Relaxed structures from a DFT study of these cases:
- O on N's site with added H near the interface of pseudomorphic Al0.25Ga0.75N on GaN(0001)
- O on N's site near the interface of pseudomorphic Al0.25Ga0.75N on GaN(0001)

They can include metastable forms and reference structures, such as a clean host or a free molecule. Learned potentials proposed many of the starting structures, and made any amorphous part.

A periodic cell (Al20Ga140HN159O, charge +2), relaxed in r2SCAN:
321
Lattice="12.7344 0 0 0 11.0283 0 0 0 25.7721" pbc="T T T"
N -0.001 1.836 0.714
N 3.184 1.835 0.667
N 6.366 1.837 0.711
N 9.548 1.835 0.667
N 1.589 4.59 0.715
N 4.777 4.591 0.712
N 7.955 4.591 0.712
N 11.143 4.59 0.715
N -0.001 7.35 0.669
N 6.366 7.349 0.667
N 3.184 7.351 0.712
N 9.548 7.351 0.712
N 1.594 10.106 0.71
N 4.773 10.105 0.712
N 7.959 10.105 0.712
N 11.138 10.106 0.71
Ga 1.598 0.919 1.321
Ga 4.771 0.918 1.324
Ga 7.961 0.918 1.324
Ga 11.134 0.919 1.321
Ga 3.185 3.666 1.321
Ga 6.366 3.672 1.336
Ga 9.546 3.666 1.321
Ga 12.733 3.672 1.332
Ga 1.588 6.434 1.319
Ga 4.78 6.433 1.324
Ga 7.951 6.433 1.324
Ga 11.144 6.434 1.319
Ga -0.001 9.187 1.317
Ga 3.184 9.188 1.335
Ga 6.366 9.181 1.325
Ga 9.548 9.188 1.335
N 1.595 0.918 3.29
N 4.773 0.916 3.289
N 7.959 0.916 3.289
N 11.137 0.918 3.29
N 3.185 3.67 3.29
N 6.366 3.672 3.297
N 9.547 3.67 3.29
N 12.733 3.67 3.304
N 1.59 6.431 3.29
N 4.777 6.431 3.292
N 7.955 6.431 3.292
N 11.141 6.431 3.29
N 3.183 9.188 3.298
N 6.366 9.184 3.291
N 9.549 9.188 3.298
N 12.733 9.194 3.281
Ga -0.001 1.825 3.9
Ga 3.187 1.833 3.914
Ga 6.366 1.833 3.914
Ga 9.545 1.833 3.914
Ga 1.598 4.591 3.893
Ga 4.777 4.592 3.911
Ga 7.955 4.592 3.911
Ga 11.134 4.591 3.893
Ga 6.366 7.35 3.918
Ga -0.001 7.361 3.889
Ga 3.187 7.351 3.906
Ga 9.545 7.351 3.905
Ga 1.592 10.108 3.908
Ga 4.777 10.107 3.914
Ga 7.955 10.107 3.914
Ga 11.14 10.108 3.908
N -0.001 1.83 5.889
N 3.185 1.837 5.88
N 6.366 1.832 5.88
N 9.547 1.837 5.88
N 1.589 4.589 5.885
N 4.773 4.591 5.879
N 7.959 4.591 5.879
N 11.143 4.589 5.885
N 3.179 7.348 5.884
N 6.366 7.345 5.885
N 9.553 7.348 5.884
N -0.001 7.371 5.853
N 1.591 10.112 5.878
N 4.774 10.104 5.88
N 7.959 10.104 5.881
N 11.141 10.112 5.878
Ga -0.001 3.664 6.4
Ga 1.582 6.442 6.442
Ga 11.15 6.442 6.442
Ga 1.602 0.917 6.5
Ga 4.778 0.913 6.507
Ga 7.954 0.913 6.507
Ga 11.13 0.917 6.5
Ga 3.192 3.669 6.498
Ga 6.366 3.668 6.505
Ga 9.54 3.669 6.498
Ga 4.775 6.426 6.5
Ga 7.957 6.426 6.5
Ga -0.001 9.203 6.493
Ga 3.182 9.192 6.498
Ga 6.366 9.186 6.506
Ga 9.55 9.192 6.498
H -0.001 6.127 8.253
N 1.364 6.364 8.429
N 11.368 6.364 8.428
N 1.597 0.946 8.463
N 4.771 0.909 8.468
N 7.961 0.909 8.468
N 11.134 0.945 8.463
O -0.001 3.642 8.48
N 3.17 3.676 8.464
N 6.366 3.67 8.469
N 9.562 3.676 8.464
N 4.745 6.425 8.465
N 7.987 6.425 8.465
N 3.16 9.178 8.466
N 6.366 9.18 8.466
N 9.571 9.177 8.466
N -0.001 9.27 8.465
Ga -0.001 1.751 9.14
Ga 3.2 1.836 9.117
Ga 6.366 1.825 9.112
Ga 9.532 1.836 9.117
Ga 4.781 4.588 9.114
Ga 7.951 4.588 9.114
Ga 6.366 7.349 9.105
Ga 3.184 7.363 9.111
Ga 9.548 7.363 9.111
Ga 1.611 10.147 9.121
Ga 4.779 10.101 9.11
Ga 7.953 10.1 9.11
Ga 11.121 10.147 9.121
Ga 1.649 4.585 9.156
Ga 11.084 4.585 9.156
Ga -0.001 7.585 9.283
N 3.161 7.337 11.045
N 6.366 7.344 11.049
N 9.571 7.337 11.044
N -0.001 1.84 11.061
N 3.185 1.838 11.06
N 6.366 1.828 11.062
N 9.547 1.838 11.06
N 1.584 4.59 11.067
N 4.769 4.591 11.06
N 7.963 4.591 11.06
N 11.149 4.59 11.067
N -0.001 7.383 11.143
N 1.587 10.118 11.068
N 4.772 10.1 11.059
N 7.96 10.1 11.059
N 11.145 10.118 11.068
Ga 1.604 0.926 11.728
Ga 4.777 0.911 11.715
Ga 7.955 0.911 11.715
Ga 11.128 0.925 11.728
Ga -0.001 3.667 11.727
Ga 3.194 3.665 11.727
Ga 6.366 3.667 11.703
Ga 9.538 3.665 11.727
Ga 1.594 6.428 11.746
Ga 4.777 6.427 11.708
Ga 7.955 6.427 11.708
Ga 11.138 6.428 11.746
Ga 3.181 9.19 11.705
Ga 6.366 9.182 11.711
Ga 9.551 9.19 11.705
Ga -0.001 9.238 11.774
N 6.366 3.674 13.639
N 12.733 3.673 13.65
N 3.179 9.185 13.639
N 9.552 9.185 13.639
N 1.621 0.938 13.671
N 4.742 0.933 13.664
N 7.99 0.933 13.664
N 11.111 0.938 13.671
N 3.181 3.639 13.668
N 9.551 3.639 13.668
N 1.56 6.446 13.677
N 11.172 6.446 13.677
N 4.802 6.45 13.656
N 7.93 6.45 13.656
N 6.366 9.151 13.659
N 12.733 9.164 13.698
Ga -0.001 1.834 14.307
Al 3.186 1.836 14.286
Ga 6.366 1.835 14.294
Al 9.546 1.836 14.286
Ga 1.592 4.589 14.309
Ga 4.777 4.594 14.295
Ga 7.955 4.594 14.295
Ga 11.14 4.589 14.309
Al -0.001 7.353 14.295
Ga 3.187 7.351 14.303
Al 6.366 7.35 14.275
Ga 9.545 7.351 14.303
Ga 1.599 10.112 14.312
Ga 4.775 10.105 14.293
Ga 7.957 10.105 14.293
Ga 11.133 10.112 14.312
N 3.183 1.836 16.169
N 9.549 1.836 16.169
N -0.001 1.871 16.249
N 6.366 1.871 16.24
N 1.56 4.574 16.249
N 4.805 4.576 16.24
N 7.927 4.575 16.24
N 11.172 4.574 16.249
N -0.001 7.35 16.175
N 6.366 7.348 16.162
N 3.183 7.386 16.245
N 9.549 7.386 16.245
N 4.743 10.088 16.24
N 7.989 10.088 16.239
N 1.624 10.091 16.252
N 11.107 10.091 16.252
Al 6.366 3.673 16.849
Ga 1.599 0.923 16.863
Ga 4.769 0.919 16.856
Ga 7.963 0.919 16.856
Ga 11.133 0.922 16.863
Ga 3.185 3.666 16.86
Ga 9.547 3.666 16.86
Al 12.733 3.673 16.859
Ga 1.585 6.435 16.862
Ga 4.782 6.434 16.857
Ga 7.949 6.434 16.857
Ga 11.147 6.435 16.862
Ga -0.001 9.182 16.862
Al 3.185 9.188 16.856
Ga 6.366 9.179 16.854
Al 9.547 9.188 16.856
N 6.366 3.673 18.736
N 12.733 3.674 18.742
N 3.183 9.187 18.74
N 9.549 9.187 18.74
N 1.624 0.936 18.811
N 4.741 0.935 18.805
N 7.99 0.935 18.805
N 11.108 0.936 18.811
N 3.183 3.636 18.808
N 9.549 3.636 18.808
N 1.558 6.45 18.81
N 4.808 6.449 18.806
N 7.924 6.449 18.806
N 11.174 6.45 18.81
N 6.366 9.149 18.804
N 12.733 9.15 18.81
Ga -0.001 1.842 19.419
Al 3.184 1.836 19.415
Ga 6.366 1.842 19.415
Al 9.548 1.836 19.415
Ga 1.585 4.589 19.419
Ga 4.781 4.589 19.416
Ga 7.951 4.589 19.416
Ga 11.146 4.589 19.419
Al -0.001 7.35 19.416
Al 6.366 7.35 19.413
Ga 3.184 7.356 19.417
Ga 9.549 7.356 19.417
Ga 1.597 10.103 19.418
Ga 4.769 10.103 19.416
Ga 7.962 10.103 19.416
Ga 11.135 10.103 19.418
N 3.183 1.836 21.302
N 9.549 1.836 21.302
N -0.001 7.349 21.303
N 6.366 7.35 21.3
N -0.001 1.873 21.373
N 6.366 1.873 21.369
N 1.558 4.573 21.373
N 4.807 4.574 21.37
N 7.925 4.573 21.37
N 11.174 4.574 21.373
N 3.183 7.387 21.372
N 9.549 7.387 21.372
N 1.624 10.088 21.372
N 4.742 10.088 21.37
N 7.99 10.088 21.37
N 11.108 10.088 21.372
Ga 1.598 0.92 21.973
Ga 4.768 0.92 21.972
Ga 7.963 0.92 21.972
Ga 11.134 0.92 21.973
Ga 3.183 3.666 21.973
Al 6.366 3.673 21.973
Ga 9.549 3.666 21.973
Al 12.733 3.673 21.975
Ga 1.585 6.434 21.974
Ga 4.781 6.434 21.973
Ga 7.951 6.434 21.973
Ga 11.147 6.434 21.974
Ga -0.001 9.18 21.974
Al 3.183 9.187 21.974
Ga 6.366 9.18 21.973
Al 9.549 9.187 21.974
N 1.625 0.937 23.931
N 4.74 0.936 23.93
N 7.992 0.936 23.93
N 11.106 0.937 23.931
N 3.183 3.633 23.932
N 9.549 3.633 23.932
N 6.366 3.673 23.867
N 12.733 3.673 23.87
N 1.556 6.45 23.933
N 4.809 6.45 23.931
N 7.923 6.45 23.931
N 11.176 6.45 23.933
N 6.366 9.147 23.93
N 12.733 9.148 23.932
N 3.183 9.187 23.867
N 9.549 9.187 23.867
Ga -0.001 1.839 24.525
Al 3.184 1.835 24.535
Ga 6.366 1.839 24.525
Al 9.549 1.835 24.535
Ga 1.588 4.59 24.525
Ga 4.779 4.59 24.525
Ga 7.953 4.59 24.525
Ga 11.144 4.59 24.525
Al -0.001 7.35 24.535
Al 6.366 7.35 24.535
Ga 3.184 7.354 24.525
Ga 9.548 7.354 24.525
Ga 1.595 10.105 24.523
Ga 4.771 10.104 24.525
Ga 7.961 10.104 24.525
Ga 11.136 10.105 24.523

A periodic cell (Al20Ga140HN159O), relaxed in r2SCAN:
321
Lattice="12.7344 0 0 0 11.0283 0 0 0 25.7721" pbc="T T T"
N 0 1.834 0.702
N 3.19 1.834 0.652
N 6.369 1.84 0.711
N 9.546 1.841 0.66
N 1.596 4.596 0.702
N 4.787 4.595 0.704
N 7.964 4.591 0.717
N 11.146 4.592 0.706
N 6.372 7.349 0.668
N 9.555 7.347 0.716
N 3.194 7.357 0.701
N 12.729 7.353 0.659
N 1.595 10.101 0.7
N 4.777 10.107 0.709
N 7.963 10.105 0.712
N 11.14 10.098 0.701
Ga 1.604 0.915 1.317
Ga 4.773 0.92 1.334
Ga 7.964 0.92 1.337
Ga 11.128 0.913 1.312
Ga 0.004 3.674 1.332
Ga 3.194 3.666 1.318
Ga 9.559 3.669 1.344
Ga 1.591 6.447 1.313
Ga 4.784 6.434 1.337
Ga 7.957 6.432 1.342
Ga 11.152 6.429 1.343
Ga 0.001 9.184 1.333
Ga 3.186 9.191 1.347
Ga 6.369 9.181 1.338
Ga 9.552 9.183 1.349
Ga 6.372 3.675 1.353
N 1.605 0.911 3.264
N 4.777 0.919 3.287
N 7.959 0.915 3.293
N 11.117 0.902 3.256
N 0.015 3.668 3.279
N 3.201 3.669 3.265
N 6.376 3.675 3.305
N 9.569 3.674 3.306
N 4.78 6.43 3.294
N 7.962 6.427 3.299
N 11.153 6.418 3.305
N 1.595 6.463 3.256
N 0.001 9.192 3.29
N 3.187 9.195 3.298
N 6.368 9.183 3.294
N 9.55 9.176 3.302
Ga 3.183 1.839 3.923
Ga 6.367 1.835 3.93
Ga 9.55 1.832 3.929
Ga 12.724 1.805 3.859
Ga 1.617 4.62 3.86
Ga 4.777 4.59 3.938
Ga 7.971 4.59 3.938
Ga 6.37 7.347 3.936
Ga 9.558 7.338 3.937
Ga 0.006 7.356 3.928
Ga 3.189 7.357 3.925
Ga 1.594 10.115 3.936
Ga 4.778 10.111 3.929
Ga 7.96 10.103 3.93
Ga 11.14 10.104 3.924
Ga 11.174 4.577 3.953
N 12.681 1.751 5.773
N 1.645 4.684 5.775
N 3.187 1.837 5.872
N 6.367 1.836 5.888
N 9.539 1.833 5.887
N 11.229 4.544 5.94
N 4.774 4.587 5.895
N 7.984 4.585 5.897
N 6.374 7.345 5.892
N 9.567 7.324 5.896
N 0 7.364 5.886
N 3.198 7.373 5.884
N 1.593 10.125 5.893
N 4.781 10.113 5.887
N 7.961 10.1 5.888
N 11.13 10.091 5.883
Ga 0.165 3.581 6.426
Ga 4.769 0.924 6.515
Ga 7.953 0.913 6.521
Ga 11.126 0.903 6.493
Ga 1.566 0.966 6.529
Ga 3.138 3.676 6.529
Ga 6.37 3.675 6.521
Ga 9.587 3.667 6.529
Ga 4.775 6.427 6.519
Ga 7.965 6.423 6.526
Ga 11.169 6.405 6.528
Ga 1.6 6.455 6.493
Ga 0.003 9.201 6.518
Ga 3.182 9.206 6.52
Ga 6.365 9.187 6.521
Ga 9.55 9.171 6.519
H 1.321 2.91 7.366
N 1.583 0.89 8.507
N 4.767 0.921 8.476
N 7.957 0.923 8.48
N 11.151 0.943 8.465
N 3.202 3.696 8.506
N 6.368 3.675 8.482
N 9.545 3.678 8.491
N 1.574 6.413 8.465
N 4.775 6.436 8.479
N 7.957 6.436 8.485
N 11.134 6.438 8.49
N 3.18 9.18 8.482
N 6.364 9.195 8.479
N 9.549 9.202 8.48
N 12.728 9.185 8.48
O 12.626 3.738 8.767
Ga 0.005 1.804 9.145
Ga 3.176 1.841 9.112
Ga 6.36 1.836 9.115
Ga 9.546 1.839 9.119
Ga 1.623 4.607 9.144
Ga 4.788 4.604 9.127
Ga 7.945 4.598 9.12
Ga 3.18 7.343 9.11
Ga 6.362 7.359 9.114
Ga 9.54 7.369 9.12
Ga 12.729 7.352 9.119
Ga 1.59 10.09 9.127
Ga 4.77 10.11 9.114
Ga 7.952 10.115 9.115
Ga 11.145 10.117 9.111
Ga 11.032 4.658 9.204
N 3.177 1.841 11.07
N 6.361 1.838 11.074
N 9.546 1.843 11.073
N 12.728 1.838 11.086
N 1.587 4.599 11.085
N 4.771 4.601 11.084
N 7.952 4.6 11.078
N 11.107 4.615 11.131
N 3.175 7.347 11.07
N 6.361 7.356 11.069
N 9.543 7.359 11.077
N 12.727 7.353 11.073
N 1.584 10.106 11.084
N 4.771 10.112 11.072
N 7.95 10.115 11.072
N 11.14 10.117 11.07
Ga 1.593 0.918 11.718
Ga 4.768 0.921 11.712
Ga 7.952 0.922 11.714
Ga 11.132 0.922 11.722
Ga 3.183 3.674 11.718
Ga 6.36 3.677 11.708
Ga 9.526 3.672 11.74
Ga 12.719 3.684 11.704
Ga 1.584 6.441 11.722
Ga 4.772 6.438 11.716
Ga 7.949 6.439 11.715
Ga 11.132 6.456 11.74
Ga 3.18 9.188 11.703
Ga 6.361 9.192 11.712
Ga 9.543 9.199 11.702
Ga 12.728 9.191 11.717
N 3.179 9.191 13.65
N 9.545 9.195 13.649
N 1.618 0.939 13.676
N 4.739 0.939 13.672
N 7.984 0.939 13.673
N 11.105 0.94 13.678
N 3.178 3.642 13.676
N 9.539 3.64 13.69
N 6.361 3.678 13.653
N 12.727 3.68 13.651
N 1.555 6.454 13.678
N 4.801 6.455 13.674
N 7.923 6.454 13.675
N 11.167 6.46 13.69
N 6.362 9.157 13.671
N 12.727 9.157 13.676
Al 3.179 1.84 14.278
Ga 6.361 1.84 14.291
Al 9.543 1.838 14.285
Ga 12.73 1.841 14.292
Ga 1.585 4.597 14.292
Ga 4.77 4.598 14.291
Ga 7.949 4.599 14.298
Ga 11.136 4.598 14.294
Ga 3.18 7.355 14.293
Al 6.362 7.356 14.278
Ga 9.541 7.359 14.297
Al 12.73 7.357 14.286
Ga 1.588 10.111 14.29
Ga 4.77 10.111 14.289
Ga 7.953 10.112 14.29
Ga 11.137 10.111 14.294
N 3.18 1.84 16.17
N 9.546 1.838 16.175
N 6.363 1.875 16.246
N 12.73 1.876 16.246
N 1.556 4.579 16.246
N 4.802 4.579 16.246
N 11.169 4.579 16.248
N 3.18 7.389 16.247
N 6.363 7.354 16.17
N 9.545 7.391 16.249
N 12.732 7.355 16.176
N 1.619 10.093 16.245
N 4.741 10.093 16.244
N 7.986 10.093 16.245
N 11.107 10.093 16.247
N 7.923 4.58 16.25
Ga 1.595 0.924 16.85
Al 6.362 3.677 16.848
Al 12.73 3.678 16.847
Al 3.18 9.192 16.846
Al 9.546 9.193 16.849
Ga 4.766 0.923 16.85
Ga 7.96 0.923 16.853
Ga 11.133 0.924 16.853
Ga 3.18 3.67 16.85
Ga 9.546 3.67 16.852
Ga 1.583 6.438 16.852
Ga 4.778 6.438 16.851
Ga 7.948 6.439 16.854
Ga 11.144 6.439 16.852
Ga 6.363 9.185 16.85
Ga 12.731 9.186 16.852
N 6.364 3.676 18.737
N 12.732 3.677 18.737
N 3.182 9.191 18.735
N 9.548 9.191 18.738
N 1.623 0.939 18.805
N 4.74 0.938 18.805
N 7.989 0.938 18.807
N 11.107 0.939 18.807
N 3.181 3.639 18.805
N 9.548 3.638 18.807
N 1.557 6.453 18.806
N 4.807 6.453 18.806
N 7.923 6.453 18.807
N 11.173 6.453 18.806
N 6.365 9.152 18.805
N 12.732 9.153 18.806
Al 3.182 1.839 19.409
Ga 6.365 1.845 19.411
Al 9.548 1.839 19.41
Ga 12.732 1.845 19.411
Ga 1.584 4.592 19.411
Ga 4.779 4.593 19.411
Ga 7.95 4.593 19.412
Ga 11.146 4.592 19.411
Ga 3.182 7.359 19.41
Al 6.365 7.353 19.411
Ga 9.548 7.36 19.412
Al 12.732 7.353 19.409
Ga 1.596 10.107 19.41
Ga 4.768 10.106 19.41
Ga 7.962 10.106 19.412
Ga 11.134 10.107 19.412
N 3.184 1.838 21.296
N 9.549 1.838 21.297
N -0.001 7.351 21.296
N 6.368 7.352 21.298
N -0.001 1.875 21.366
N 6.367 1.876 21.366
N 1.558 4.576 21.366
N 4.809 4.576 21.366
N 7.925 4.576 21.367
N 11.175 4.576 21.366
N 3.184 7.39 21.366
N 9.549 7.389 21.367
N 1.625 10.09 21.364
N 4.743 10.09 21.365
N 7.991 10.09 21.368
N 11.108 10.089 21.367
Ga 1.598 0.922 21.968
Ga 4.769 0.922 21.97
Ga 7.964 0.922 21.972
Ga 11.134 0.922 21.971
Al -0.001 3.676 21.971
Ga 3.184 3.668 21.969
Al 6.368 3.676 21.973
Ga 9.55 3.669 21.971
Ga 1.585 6.437 21.97
Ga 4.783 6.437 21.971
Ga 7.952 6.436 21.974
Ga 11.148 6.437 21.971
Ga -0.001 9.182 21.968
Al 3.184 9.19 21.969
Ga 6.367 9.182 21.973
Al 9.549 9.188 21.973
N 1.628 0.937 23.922
N 4.744 0.937 23.924
N 7.993 0.937 23.927
N 11.106 0.937 23.925
N 3.187 3.636 23.923
N 9.551 3.636 23.925
N 0.001 3.675 23.861
N 6.371 3.675 23.864
N 1.558 6.454 23.925
N 4.814 6.453 23.924
N 7.926 6.451 23.93
N 11.177 6.452 23.925
N 0 9.148 23.921
N 6.368 9.148 23.928
N 3.186 9.19 23.859
N 9.549 9.186 23.864
Ga 0.001 1.84 24.524
Al 3.187 1.836 24.531
Ga 6.368 1.842 24.531
Al 9.549 1.839 24.536
Ga 1.591 4.592 24.524
Ga 4.784 4.593 24.527
Ga 7.958 4.591 24.535
Ga 11.146 4.592 24.528
Ga 3.189 7.358 24.525
Al 6.37 7.35 24.542
Ga 9.552 7.353 24.535
Al 12.733 7.352 24.535
Ga 1.597 10.103 24.524
Ga 4.773 10.106 24.53
Ga 7.964 10.105 24.532
Ga 11.138 10.102 24.525

A periodic cell (Al20Ga140HN159O, charge +1, net moment 1 μB), relaxed in r2SCAN:
321
Lattice="12.7344 0 0 0 11.0283 0 0 0 25.7721" pbc="T T T"
N 3.183 1.838 0.667
N 6.367 1.841 0.712
N 9.548 1.839 0.668
N 12.732 1.84 0.715
N 1.589 4.595 0.715
N 4.778 4.595 0.712
N 7.957 4.594 0.715
N 11.143 4.595 0.715
N 3.184 7.355 0.712
N 6.367 7.352 0.668
N 9.55 7.353 0.715
N 12.732 7.353 0.668
N 1.592 10.107 0.712
N 4.773 10.107 0.711
N 7.959 10.108 0.713
N 11.139 10.107 0.712
Ga 1.597 0.92 1.326
Ga 4.772 0.92 1.328
Ga 7.962 0.921 1.331
Ga 11.133 0.92 1.326
Ga 3.185 3.67 1.327
Ga 6.367 3.676 1.344
Ga 9.549 3.67 1.333
Ga 12.732 3.677 1.34
Ga 1.586 6.44 1.327
Ga 4.78 6.437 1.332
Ga 7.952 6.436 1.333
Ga 11.146 6.437 1.333
Ga 3.184 9.191 1.343
Ga 6.366 9.184 1.332
Ga 9.548 9.189 1.344
Ga 12.732 9.185 1.331
N 1.593 0.918 3.289
N 4.776 0.918 3.287
N 7.959 0.919 3.292
N 11.133 0.916 3.288
N -0.001 3.676 3.304
N 3.185 3.674 3.289
N 6.367 3.675 3.301
N 9.551 3.674 3.298
N 1.59 6.442 3.288
N 4.776 6.434 3.293
N 7.956 6.433 3.294
N 11.143 6.433 3.298
N 3.183 9.192 3.3
N 6.366 9.187 3.292
N 9.548 9.188 3.301
N 12.732 9.19 3.293
Ga 3.188 1.835 3.914
Ga 6.367 1.836 3.923
Ga 9.546 1.836 3.926
Ga 12.729 1.827 3.897
Ga 1.599 4.604 3.897
Ga 4.777 4.597 3.923
Ga 7.957 4.596 3.925
Ga 11.139 4.596 3.92
Ga 3.186 7.354 3.922
Ga 6.367 7.352 3.928
Ga 9.547 7.351 3.925
Ga 12.733 7.356 3.926
Ga 1.591 10.108 3.922
Ga 4.777 10.109 3.923
Ga 7.956 10.108 3.924
Ga 11.139 10.106 3.922
N 3.198 1.829 5.869
N 6.368 1.837 5.884
N 9.544 1.837 5.886
N 12.711 1.818 5.868
N 1.598 4.625 5.868
N 4.775 4.595 5.885
N 7.962 4.594 5.887
N 11.154 4.588 5.905
N 6.367 7.35 5.887
N 9.552 7.346 5.887
N 3.185 7.356 5.885
N 12.731 7.359 5.887
N 1.59 10.111 5.885
N 4.777 10.107 5.883
N 7.957 10.107 5.884
N 11.138 10.106 5.885
Ga 0.02 3.664 6.421
Ga 1.597 0.918 6.507
Ga 4.783 0.913 6.516
Ga 7.953 0.915 6.518
Ga 11.122 0.909 6.51
Ga 3.189 3.672 6.507
Ga 6.368 3.674 6.516
Ga 9.546 3.671 6.516
Ga 4.776 6.434 6.518
Ga 7.957 6.432 6.52
Ga 11.144 6.439 6.516
Ga 1.592 6.455 6.51
Ga 3.186 9.194 6.516
Ga 6.367 9.188 6.519
Ga 9.545 9.187 6.516
Ga 12.731 9.196 6.518
H 1.54 2.788 7.351
N 1.589 0.913 8.489
N 4.773 0.918 8.474
N 7.958 0.919 8.476
N 11.141 0.932 8.471
N 3.187 3.68 8.488
N 6.367 3.673 8.476
N 9.553 3.672 8.475
O 12.694 3.699 8.526
N 1.579 6.428 8.472
N 4.773 6.434 8.476
N 7.959 6.433 8.477
N 11.145 6.432 8.476
N 3.18 9.188 8.477
N 6.365 9.191 8.475
N 9.55 9.194 8.476
N 12.73 9.191 8.476
Ga 3.195 1.83 9.128
Ga 6.366 1.834 9.118
Ga 9.539 1.835 9.122
Ga 12.727 1.762 9.149
Ga 1.654 4.638 9.149
Ga 4.794 4.605 9.124
Ga 7.949 4.598 9.118
Ga 3.189 7.355 9.117
Ga 6.367 7.356 9.115
Ga 9.541 7.361 9.118
Ga 12.729 7.359 9.122
Ga 1.591 10.089 9.126
Ga 4.777 10.108 9.117
Ga 7.953 10.111 9.117
Ga 11.138 10.105 9.118
Ga 11.06 4.642 9.152
N 3.182 1.838 11.071
N 6.364 1.836 11.07
N 9.548 1.839 11.067
N 12.731 1.844 11.069
N 1.585 4.594 11.068
N 4.771 4.598 11.074
N 7.96 4.597 11.07
N 11.138 4.597 11.073
N 3.179 7.348 11.069
N 6.365 7.352 11.065
N 9.55 7.351 11.069
N 12.731 7.354 11.067
N 1.586 10.111 11.075
N 4.775 10.11 11.07
N 7.954 10.111 11.07
N 11.143 10.115 11.069
Ga 1.598 0.918 11.723
Ga 4.776 0.917 11.719
Ga 7.955 0.918 11.717
Ga 11.13 0.919 11.723
Ga 3.188 3.671 11.722
Ga 6.366 3.675 11.707
Ga 9.539 3.671 11.725
Ga 12.728 3.679 11.715
Ga 1.586 6.443 11.723
Ga 4.776 6.437 11.718
Ga 7.954 6.436 11.716
Ga 11.14 6.445 11.725
Ga 3.184 9.19 11.707
Ga 6.365 9.188 11.716
Ga 9.546 9.193 11.705
Ga 12.73 9.192 11.721
N 6.365 3.677 13.648
N 12.731 3.677 13.647
N 3.18 9.19 13.648
N 9.549 9.191 13.647
N 1.619 0.939 13.671
N 4.742 0.937 13.672
N 7.988 0.938 13.671
N 11.11 0.939 13.672
N 3.179 3.642 13.671
N 9.549 3.641 13.673
N 1.558 6.45 13.671
N 4.803 6.452 13.671
N 7.926 6.452 13.67
N 11.171 6.451 13.673
N 6.365 9.155 13.67
N 12.731 9.155 13.672
Al 3.182 1.838 14.282
Ga 6.365 1.839 14.295
Al 9.547 1.838 14.283
Ga 12.732 1.839 14.298
Ga 1.589 4.596 14.298
Ga 4.774 4.597 14.295
Ga 7.955 4.597 14.296
Ga 11.139 4.596 14.299
Ga 3.183 7.354 14.296
Al 6.365 7.354 14.28
Ga 9.546 7.354 14.295
Al 12.732 7.353 14.284
Ga 1.59 10.108 14.296
Ga 4.773 10.109 14.295
Ga 7.956 10.11 14.294
Ga 11.139 10.109 14.296
N 3.181 1.839 16.17
N 9.549 1.839 16.171
N 6.365 1.874 16.246
N 12.732 1.875 16.246
N 1.558 4.578 16.246
N 4.804 4.578 16.245
N 7.926 4.578 16.246
N 11.171 4.578 16.247
N 3.181 7.388 16.246
N 6.365 7.353 16.17
N 9.549 7.389 16.245
N 12.732 7.353 16.172
N 1.62 10.092 16.245
N 4.742 10.092 16.245
N 7.988 10.092 16.245
N 11.109 10.092 16.246
Al 6.365 3.676 16.85
Al 3.181 9.191 16.85
Ga 1.596 0.923 16.856
Ga 4.767 0.923 16.854
Ga 7.963 0.923 16.855
Ga 11.134 0.923 16.856
Ga 3.182 3.669 16.855
Ga 9.548 3.669 16.856
Al 12.732 3.677 16.852
Ga 1.583 6.438 16.856
Ga 4.78 6.438 16.855
Ga 7.95 6.438 16.855
Ga 11.146 6.438 16.856
Ga 6.365 9.183 16.854
Al 9.548 9.191 16.85
Ga 12.732 9.184 16.855
N 6.365 3.677 18.738
N 12.732 3.677 18.74
N 3.181 9.191 18.738
N 9.549 9.191 18.738
N 1.623 0.939 18.808
N 4.74 0.939 18.807
N 7.99 0.939 18.808
N 11.108 0.939 18.808
N 3.181 3.639 18.808
N 9.549 3.639 18.808
N 1.557 6.452 18.808
N 4.806 6.453 18.807
N 7.924 6.453 18.808
N 11.174 6.453 18.808
N 6.365 9.152 18.807
N 12.732 9.152 18.808
Al 3.182 1.839 19.413
Ga 6.365 1.845 19.414
Al 9.549 1.839 19.413
Ga 12.732 1.845 19.416
Ga 1.584 4.592 19.416
Ga 4.779 4.592 19.414
Ga 7.951 4.592 19.414
Ga 11.146 4.592 19.415
Ga 3.182 7.359 19.414
Al 6.365 7.353 19.413
Ga 9.549 7.359 19.415
Al 12.732 7.353 19.413
Ga 1.596 10.106 19.415
Ga 4.768 10.106 19.414
Ga 7.963 10.106 19.414
Ga 11.134 10.106 19.415
N 3.182 1.839 21.301
N 9.549 1.839 21.301
N 6.366 7.352 21.3
N 12.733 7.352 21.301
N 6.366 1.876 21.37
N 12.733 1.876 21.372
N 1.557 4.576 21.372
N 4.806 4.577 21.37
N 7.925 4.576 21.37
N 11.174 4.577 21.371
N 3.182 7.39 21.37
N 9.549 7.39 21.371
N 1.623 10.091 21.37
N 4.741 10.09 21.37
N 7.99 10.091 21.37
N 11.108 10.091 21.371
Ga 1.597 0.923 21.974
Ga 4.768 0.923 21.973
Ga 7.964 0.923 21.973
Ga 11.134 0.923 21.974
Ga 3.182 3.669 21.974
Al 6.366 3.676 21.974
Ga 9.549 3.669 21.974
Al 12.732 3.676 21.975
Ga 1.584 6.437 21.974
Ga 4.78 6.437 21.973
Ga 7.951 6.437 21.974
Ga 11.147 6.437 21.974
Al 3.182 9.191 21.974
Ga 6.365 9.183 21.973
Al 9.549 9.19 21.974
Ga 12.732 9.183 21.973
N 1.625 0.939 23.931
N 4.739 0.939 23.93
N 7.992 0.939 23.93
N 11.106 0.939 23.932
N 3.182 3.636 23.931
N 9.549 3.636 23.931
N 6.366 3.676 23.867
N 12.732 3.676 23.869
N 1.555 6.454 23.932
N 4.809 6.454 23.93
N 7.923 6.453 23.931
N 11.175 6.453 23.932
N 6.366 9.15 23.93
N 3.182 9.191 23.867
N 9.549 9.19 23.868
N 12.732 9.15 23.93
Al 3.183 1.838 24.537
Ga 6.366 1.843 24.528
Al 9.549 1.839 24.538
Ga 12.733 1.842 24.529
Ga 1.587 4.594 24.529
Ga 4.779 4.594 24.529
Ga 7.954 4.593 24.53
Ga 11.144 4.594 24.53
Ga 3.183 7.357 24.528
Al 6.366 7.352 24.539
Ga 9.549 7.356 24.53
Al 12.732 7.353 24.539
Ga 1.594 10.106 24.528
Ga 4.771 10.107 24.528
Ga 7.961 10.107 24.529
Ga 11.137 10.106 24.528
